First-principles data

formula; space group; case; experiment; functional; remark; result
epsilon-InSe; P-6m2, No. 187; Re_In center (site 2 of 2), site fraction 1/16; -; r2SCAN meta-GGA; doubtful; "total spin moment ms of the cell 0.000 Bohr magnetons; largest atomic spin magnetic moment 0.000 Bohr magnetons"
Zn5SSe2Te2(0 1 0) surface; Cm, No. 8; 8.2 Å thin film; -; HISS; -; conduction band minimum below the vacuum level 3.2 eV
SrMg2Rh2; I4/mmm, No. 139; -; -; DFT (PBEsol); -; average DOS within approximately ±0.4 eV of the Fermi level 0.563 states/eV per atom
In3AlO6; P-6m2, No. 187; -; -; DFT (PBEsol); -; mean atomic volume 12 A^3/atom
Ag9Cu(1 1 0) surface; P4/m, No. 83; 4.5 Å thin film; -; PET-MAD-S 1.6 (machine-learned potential); -; surface energy γ 1.2 J m-2
CdZn3S2Te2; P3m1, No. 156; -; -; HISS+SOC; -; computed bandgap 1.3 eV
MgZn3SeTe3; Cm, No. 8; -; -; HSE06 hybrid DFT; -; mean atomic volume 29 A^3/atom
2H-NbS2; -; Si_S center, site fraction 1/16; -; rVV10; -; substitution energy E_sub 2.2 eV
Ti3NSe; Cmcm, No. 63; S_Se center, site fraction 1/6; -; HSE06 hybrid DFT; -; average DOS within approximately ±0.4 eV of the Fermi level 0.418 states/eV per atom
Mn2Rh4AlSi; P4/mmm, No. 123; -; -; SOGGA; -; net spin moment 1.1 μ_B/atom
AgZn2GaO4(1 0 0) surface; I-42m, No. 121; 7.2 Å thin film; -; HSE06 hybrid DFT; -; conduction band minimum below the vacuum level 5.6 eV
Cs2BaSn2S4; C2/m, No. 12; -; -; DFT (PBEsol); -; CBM effective mass 0.39 m₀
PtCu2; I41/amd; -; -; r2SCAN+SOC; -; mean atomic volume 13 A^3/atom
CuPN2; I-42d; Mo substituting for P, 25% Mo; -; r2SCAN meta-GGA; doubtful: differences from other cells or methods may come from unequal k-meshes, smearings or other settings; largest atomic spin magnetic moment 0.577 Bohr magnetons
La2AgSi2; C2/m, No. 12; -; -; PET-OMAD-S (machine-learned potential); -; formation energy -0.7 eV/atom
ScV2Ga4(1 0 1) surface; I4/mmm, No. 139; 4.0 Å thin film; -; HSE06 hybrid DFT; -; average DOS within approximately ±0.2 eV of the Fermi level 0.561 states/eV per atom
Mg2Cd3Zn3S8; Pm, No. 6; Cu_Mg center (site 2 of 2), site fraction 1/4; -; r2SCAN meta-GGA; -; "a-axis lattice constant 6.452 Å; b-axis lattice constant 3.934 Å; c-axis length 13.93 Å; average distance from the impurity site to the 4 nearest atoms 2.323 Å; change in average atomic volume -1.499 %"
Cr2PdTe6; P-31m; sheet, 2 layers; -; MS-B86bl; -; "average DOS within approximately ±0.2 eV of the Fermi level 0.354 states/eV per atom; spin polarization ratio near the Fermi energy 14.09 %; largest atomic spin magnetic moment 2.986 Bohr magnetons"
Sc5GeS4; I4/m; (110) surface, 11.7 Å film; -; HSE06 hybrid DFT; doubtful: it includes the strain energy of another functional's geometry; surface energy γ 0.9 J m-2
VPt2Pd6(1 0 0) surface; Fmmm, No. 69; 3.8 Å thin film; -; HSE06 hybrid DFT; doubtful; average DOS within approximately ±0.2 eV of the Fermi level 0.321 states/eV per atom
Sr3InAlSi2(1 0 0) surface; Imm2, No. 44; 8.5 Å thin film; -; DFT-LDA; doubtful: it includes the strain energy of another functional's geometry; surface energy γ 1.1 J m-2
ScAlGe; Cmcm; (100) surface, 7.9 Å film; -; HSE06 hybrid DFT; doubtful: it includes the strain energy of another functional's geometry; surface energy γ 1.3 J m-2
K2NaNbO4; I-4; -; -; DFT (PBEsol); -; "a-axis lattice constant 5.718 Å; c-axis length 9.266 Å"
VMo11(0 0 1) surface; Immm, No. 71; 13.2 Å thin film; -; r2SCAN meta-GGA; -; "mean distance to the closest neighbouring atom 2.648 Å; extent of the slab's atomic coordinates along the surface normal 10.92 Å; shortest interatomic distance 2.608 Å"
WSTe; R3m, No. 160; free-standing 2D crystal, 2-layer-thick film; -; MGGAC; doubtful; conduction band minimum below the vacuum level 3.2 eV
BaLa2Zn3(1 1 0) surface; P4/mmm, No. 123; 5.3 Å thin film; -; r2SCAN meta-GGA; -; "mean distance to the closest neighbouring atom 3.075 Å; extent of the slab's atomic coordinates along the surface normal 3.232 Å; shortest interatomic distance 2.970 Å"
Sc3Ru3Ge2Si; P-62m, No. 189; neutral Si_Ru center, vs. pure elements, 27 atoms/cell; -; HSE06 hybrid DFT; doubtful: it includes the strain energy of another functional's geometry; E_f 2.6 eV
Ti2ZnAl3; P63/mmc; (10-10) surface, 4.4 Å film; -; HSE06 hybrid DFT; -; average DOS within approximately ±0.2 eV of the Fermi level 0.431 states/eV per atom
1T-SnSe2; P-3m1, No. 164; -; a = 3.799 Å (CdI2 type (C6)); r2SCAN+rVV10; -; "a-axis lattice constant 3.830 Å; c-axis length 6.204 Å"
Fe3Si(0001) surface; P63/mmc, No. 194; 8.1 Å thin film; bulk Fe3Si (Fm-3m): band gap 0 eV (metallic, no gap); HSEsol; -; computed bandgap 0.0 eV
CaZn2Al2; P4/nmm, No. 129; Sn_Zn center (5-fold site), Sn doping level: 25%; -; DFT (PBEsol); -; average DOS within approximately ±0.4 eV of the Fermi level 0.295 states/eV per atom
rock-salt ScSe; -; Mo_Sc center, site fraction 1/16; -; r2SCAN meta-GGA; -; average DOS within approximately ±0.4 eV of the Fermi level 0.600 states/eV per atom